Calculated properties

The (010) surface of orthorhombic Mg$_{2}$CdS$_{2}$Se (Cmc2$_{1}$) (3.6 Å slab) was studied in DFT-r2SCAN, where its surface energy equals 0.42 J/m².

The (100) surface of tetragonal calcium ruthenium rhodium carbide (CaRuRhC$_{2}$) (I-4m2) (14.8 Å slab) was studied in DFT-r2SCAN, where its surface energy equals 1.45 J/m².